Calculated properties

DFT (PBEsol) gives anatase TiO₂ co-doped with 1 Ga and 1 Sb on Ti sites per 8 formula units (lowest arrangement found, stress-free) (remark: the same calculation in r2SCAN+rVV10 missed its lab check; these methods wrongly put other TiO2 phases below rutile) an energy relative to the rutile phase of 5.9 meV per formula unit.
r²SCAN+rVV10 predicts that Sn-doped brookite TiO₂ (1 Sn on Ti sites per 8 f.u.) (stress-free) (remark: this method missed its lab check; these methods wrongly put other TiO2 phases below rutile; the brookite cell's phonons weren't tested) has an energy relative to the rutile phase of 5.5 meV per formula unit.
DFT (PBEsol) gives α-PbO2-type TiO2 with 2 Bi for Ti and 1 O vacancy in 8 formula units (lowest arrangement found, stress-free) (remark: the same calculation in r2SCAN+rVV10 missed its lab check; the α-PbO2-type cell is probably only metastable; the α-PbO2-type cell is partly reconstructed; these methods wrongly put other TiO2 phases below rutile; the α-PbO2-type cell's phonons weren't tested) an energy relative to the rutile phase of -100.8 meV per formula unit.
DFT (LDA) predicts that Te-doped brookite TiO₂ (2 Te on Ti sites per 8 f.u.) (one quasi-random cell, stress-free) (remark: the same calculation in r2SCAN+rVV10 missed its lab check; these methods wrongly put other TiO2 phases below rutile; the brookite cell's phonons weren't tested) has an energy relative to the rutile phase of -20.5 meV per formula unit.
r²SCAN+rVV10 gives brookite TiO2 with 1 Pb for Ti and 1 O vacancy in 8 formula units (lowest arrangement found, stress-free) (remark: this method missed its lab check; the rutile cell is partly reconstructed; the brookite cell is partly reconstructed; these methods wrongly put other TiO2 phases below rutile; the brookite cell's phonons weren't tested) an energy relative to the rutile phase of -8.0 meV per formula unit.
DFT (PBEsol) predicts that anatase TiO2 with 1 Nd for Ti and 1 F for O in 8 formula units (lowest arrangement found, stress-free) (remark: the same calculation in r2SCAN+rVV10 missed its lab check; the rutile cell is partly reconstructed; these methods wrongly put other TiO2 phases below rutile) has an energy relative to the rutile phase of -74.8 meV per formula unit.
DFT (PBEsol) predicts that anatase TiO2 with 2 La for Ti and 2 interstitial Li in 8 formula units (lowest arrangement found, stress-free) (remark: the same calculation in r2SCAN+rVV10 missed its lab check; the anatase cell is partly reconstructed; these methods wrongly put other TiO2 phases below rutile) has an energy relative to the rutile phase of -163.9 meV per formula unit.
HSE06 on r²SCAN+rVV10 geometries predicts that aluminum- and fluorine-doped TiO₂ anatase (1 Al in place of titanium and 1 F in place of oxygen in 16 formula units) (lowest arrangement found, stress-free) (remark: the same calculation in r2SCAN+rVV10 missed its lab check; these methods wrongly put other TiO2 phases below rutile) has an energy relative to the rutile phase of -72.3 meV per formula unit.
DFT (PBEsol) gives brookite TiO2 with 4 Sc for Ti and 2 O vacancies in 8 formula units (lowest arrangement found, stress-free) (remark: the same calculation in r2SCAN+rVV10 missed its lab check; the rutile cell is probably only metastable; the brookite cell is probably only metastable; the brookite cell is partly reconstructed; these methods wrongly put other TiO2 phases below rutile; the brookite cell's phonons weren't tested) an energy relative to the rutile phase of -207.8 meV per formula unit.
r²SCAN+rVV10 gives scandium- and chlorine-doped TiO₂ anatase (2 Sc in place of titanium and 2 Cl in place of oxygen in 8 formula units) (lowest arrangement found, stress-free) (remark: this method missed its lab check; these methods wrongly put other TiO2 phases below rutile) an energy relative to the rutile phase of 45.7 meV per formula unit.
DFT (LDA) gives an anatase cell of 8 TiO₂ units with magnesium replacing 1 of the titanium atoms and 2 H in the interstices (lowest arrangement found, stress-free) (remark: the same calculation in r2SCAN+rVV10 missed its lab check; these methods wrongly put other TiO2 phases below rutile) an energy relative to the rutile phase of -4.4 meV per formula unit.
DFT (PBEsol) predicts that TiO₂:Y,P (α-PbO₂ type, 1 Y_Ti + 1 P_Ti per 8 f.u.) (lowest arrangement found, stress-free) (remark: the same calculation in r2SCAN+rVV10 missed its lab check; the α-PbO2-type cell is partly reconstructed; these methods wrongly put other TiO2 phases below rutile; the α-PbO2-type cell's phonons weren't tested) has an energy relative to the rutile phase of -52.6 meV per formula unit.
r²SCAN+rVV10 gives TiO₂:In,P (α-PbO₂ type, 1 In_Ti + 1 P_Ti per 8 f.u.) (lowest arrangement found, stress-free) (remark: this method missed its lab check; these methods wrongly put other TiO2 phases below rutile; the α-PbO2-type cell's phonons weren't tested) an energy relative to the rutile phase of -81.7 meV per formula unit.
DFT (PBEsol) predicts that TiO₂:Nd,Ta (α-PbO₂ type, 1 Nd_Ti + 1 Ta_Ti per 8 f.u.) (lowest arrangement found, stress-free) (remark: the same calculation in r2SCAN+rVV10 missed its lab check; functionals give different forms of the rutile cell; the α-PbO2-type cell is partly reconstructed; these methods wrongly put other TiO2 phases below rutile; the α-PbO2-type cell's phonons weren't tested) has an energy relative to the rutile phase of -121.6 meV per formula unit.
r²SCAN+rVV10 predicts that α-PbO₂-type TiO₂ with 1 Ca substituted for Ti and 1 O vacancy per 8 formula units (lowest arrangement found, stress-free) (remark: this method missed its lab check; the α-PbO2-type cell is partly reconstructed; these methods wrongly put other TiO2 phases below rutile; the α-PbO2-type cell's phonons weren't tested) has an energy relative to the rutile phase of -88.9 meV per formula unit.
DFT (LDA) gives an anatase cell of 8 TiO₂ units with gallium replacing 1 of the titanium atoms and 1 H in the interstices (lowest arrangement found, stress-free) (remark: the same calculation in r2SCAN+rVV10 missed its lab check; these methods wrongly put other TiO2 phases below rutile) an energy relative to the rutile phase of 8.4 meV per formula unit.